a Zn$_x$Mg$_{1-x}$Se (x = 0.75)/Ge heterostructure, pseudomorphic on Ge(110) was studied in HSE06 + SOC, where its VBO (first layer relative to the second layer) equals -1.71 eV, its theoretical energy gap of the first layer equals 2.55 eV and its theoretical energy gap of the second layer equals 0.716 eV. a LaInO$_3$/SrSnO$_3$ heterostructure, pseudomorphic on LaInO$_3$(001) was studied in a dielectric-dependent hybrid + SOC, where its VBO (first layer relative to the second layer) equals 0.650 eV, its theoretical energy gap of the first layer equals 4.78 eV and its theoretical energy gap of the second layer equals 3.94 eV. Within a dielectric-dependent hybrid + SOC, a Ba$_x$Pb$_{1-x}$SnO$_3$ (x = 0.5)/SrSnO$_3$ heterostructure, pseudomorphic on BaTiO$_3$(001) is found to have a VBO (first layer relative to the second layer) of 0.854 eV, a theoretical energy gap of the first layer of 3.15 eV and a theoretical energy gap of the second layer of 4.50 eV. Within a dielectric-dependent hybrid + SOC, a β-Ga$_2$O$_3$/β-(In$_x$Ga$_{1-x}$)$_2$O$_3$ (x = 0.25) heterostructure, pseudomorphic on β-AlIn$_{0.5}$Ga$_{0.5}$O$_3$(001) (remark: this method failed a lab check: barrier for holes) is found to have a VBO (first layer relative to the second layer) of -0.0451 eV. Within a dielectric-dependent hybrid + SOC, a β-AlGaO$_3$/β-(Al$_x$Ga$_{1-x}$)$_2$O$_3$ (x = 0.25) heterostructure, pseudomorphic on β-Ga$_2$O$_3$($\bar{2}$01) (remark: this method failed a lab check: barrier for holes) is found to have a VBO (first layer relative to the second layer) of -0.153 eV. Within a dielectric-dependent hybrid + SOC, a LaAl$_x$Y$_{1-x}$O$_3$ (x = 0.5)/La$_x$Bi$_{1-x}$ScO$_3$ (x = 0.5) heterostructure, pseudomorphic on La$_{0.5}$Bi$_{0.5}$ScO$_3$(001) is found to have a VBO (first layer relative to the second layer) of -0.736 eV, a theoretical energy gap of the first layer of 6.71 eV and a theoretical energy gap of the second layer of 3.84 eV. Ge/Al0.875Ga0.125As on GaAs(110) was studied in HSE06 + SOC, where its VBO (first layer relative to the second layer) equals 1.17 eV, its theoretical energy gap of the first layer equals 0.711 eV and its theoretical energy gap of the second layer equals 1.96 eV. Within HSE06 + SOC, an In$_x$Ga$_{1-x}$N (x = 0.0625)/Al$_x$Ga$_{1-x}$N (x = 0.6875) heterostructure, pseudomorphic on GaN(0001) (remark: this method failed a lab check: barrier for holes) is found to have a VBO (first layer relative to the second layer) of 0.491 eV. a GaAs$_{1-x}$Sb$_x$ (x = 0.875)/Al$_{0.25}$Ga$_{0.75}$As$_{0.3125}$Sb$_{0.6875}$ heterostructure, pseudomorphic on InAs$_{0.1875}$P$_{0.8125}$(001) was studied in HSE06 + SOC, where its VBO (first layer relative to the second layer) equals 0.278 eV and its theoretical energy gap of the first layer equals 0.632 eV. Within HSE06 + SOC, a Mg$_x$Zn$_{1-x}$O (x = 0.25)/Mg$_x$Zn$_{1-x}$O (x = 0.0625) heterostructure, pseudomorphic on GaN(0001) (remark: this method failed a lab check: barrier for holes) is found to have a VBO (first layer relative to the second layer) of -0.172 eV. a SrSnO$_3$/K$_x$Na$_{1-x}$TaO$_3$ (x = 0.5) heterostructure, pseudomorphic on BaSn$_{0.25}$Ti$_{0.75}$O$_3$(001) was studied in a dielectric-dependent hybrid + SOC, where its VBO (first layer relative to the second layer) equals -0.535 eV, its theoretical energy gap of the first layer equals 4.36 eV and its theoretical energy gap of the second layer equals 3.78 eV. Within HSE06 + SOC, an Al$_x$Ga$_{1-x}$N (x = 0.3125)/Al$_x$Ga$_{1-x}$N (x = 0.75) heterostructure, pseudomorphic on GaN(0001) (remark: this method failed a lab check: barrier for holes) is found to have a VBO (first layer relative to the second layer) of 0.192 eV. a Hg$_{0.25}$Mg$_{0.75}$S$_{0.875}$Te$_{0.125}$/GaAs$_{1-x}$Sb$_x$ (x = 0.5) heterostructure, pseudomorphic on InP(110) was studied in HSE06 + SOC, where its VBO (first layer relative to the second layer) equals -1.51 eV, its theoretical energy gap of the first layer equals 2.18 eV and its theoretical energy gap of the second layer equals 0.726 eV. SrHfO3/KTa0.75Nb0.25O3 on KTa0.75Nb0.25O3(001) was studied in a dielectric-dependent hybrid + SOC, where its VBO (first layer relative to the second layer) equals -0.240 eV, its theoretical energy gap of the first layer equals 6.31 eV and its theoretical energy gap of the second layer equals 3.45 eV. an In$_x$Ga$_{1-x}$As (x = 0.5)/Zn$_{0.125}$Mg$_{0.875}$S$_{0.0625}$Se$_{0.9375}$ heterostructure, pseudomorphic on In$_{0.5}$Ga$_{0.5}$As(110) was studied in HSE06 + SOC, where its VBO (first layer relative to the second layer) equals 1.77 eV, its theoretical energy gap of the first layer equals 0.680 eV and its theoretical energy gap of the second layer equals 3.32 eV. Within a dielectric-dependent hybrid + SOC, a β-(In$_x$Ga$_{1-x}$)$_2$O$_3$ (x = 0.125)/β-(Al$_x$Ga$_{1-x}$)$_2$O$_3$ (x = 0.125) heterostructure, pseudomorphic on β-In$_{0.25}$Ga$_{1.75}$O$_3$(001) (remark: this method failed a lab check: barrier for holes) is found to have a VBO (first layer relative to the second layer) of -0.0648 eV.